{"formula": "Zn3Ga2Al4Se12", "sg": "C2", "xc": "r2SCAN+rVV10", "net spin moment [μ_B/atom]": 0.00}
{"formula": "MgPt3", "sg": "Pm-3m", "xc": "PBEsol", "net spin moment [μ_B/atom]": 0.00}
{"formula": "GaAlSe3", "sg": "Cc", "xc": "r2SCAN+rVV10", "net spin moment [μ_B/atom]": 0.00}
{"formula": "Mg14CdPb", "sg": "P-3m1", "xc": "r2SCAN", "net spin moment [μ_B/atom]": 0.00}
{"formula": "wurtzite-derived ZnSiN2", "xc": "HSE06", "net spin moment [μ_B/atom]": 0.00}
{"formula": "LaNi2Zn3", "sg": "Amm2", "xc": "r2SCAN", "net spin moment [μ_B/atom]": 0.00}
{"formula": "CsRbSc4Hf4N10", "sg": "P2/m", "xc": "r2SCAN", "net spin moment [μ_B/atom]": 0.00}
{"formula": "Rh3GaSb", "sg": "P-6m2", "xc": "r2SCAN", "net spin moment [μ_B/atom]": 0.00}
{"formula": "Nb3Si2", "sg": "P4/mbm", "xc": "r2SCAN", "net spin moment [μ_B/atom]": 0.00}
{"formula": "TbGa3", "sg": "Pm-3m", "xc": "r2SCAN", "remark": "4f moments left out", "net spin moment [μ_B/atom]": 0.00}
{"formula": "Ti4NiCd4", "sg": "I4/mmm", "xc": "r2SCAN", "remark": "the magnetic order is undecided", "net spin moment [μ_B/atom]": 0.00}
{"formula": "Zr3Bi", "sg": "Cmcm", "xc": "r2SCAN", "net spin moment [μ_B/atom]": 0.00}